Computed values

r²SCAN on HSE06 geometries run on HZO (Pc), Al–F defect pair (Al_Zr–F_O), polar orthorhombic phase, Hf and Zr in alternate (001) planes, charge +1, spin 1/2, on the O site with 2 Hf and 1 Zr at a mean 2.11 Å, about C1 symmetry, nucleus: Zr with 7 O at 2.08 to 2.26 Å, 3.6 Å from the atom with the most spin (remark: a lower, rearranged state exists; the isotropic part lacks core polarization; in a test radical the isotropic part was over 25% off the all-electron value) finished: anisotropic component (A∥ − A_iso)/2 of the ⁹¹Zr hyperfine tensor = -0.32 MHz
r²SCAN on HSE06 geometries run on monoclinic ZrO2 (P21/c), Cl on O's site next to interstitial H, charge -1, spin 1/2, on the O site with 3 Zr at a mean 2.09 Å, about C1 symmetry, nucleus: Zr with 7 O at 2.05 to 2.34 Å and 1 Cl at 3.28 Å, 4.02 Å from the atom with the most spin (remark: hardly checked against measurements for such a metal; the orbital term is left out, and may be large; the isotropic part lacks core polarization; in a test radical the isotropic part was over 25% off the all-electron value) finished: anisotropic component (A∥ − A_iso)/2 of the ⁹¹Zr hyperfine tensor = 1.05 MHz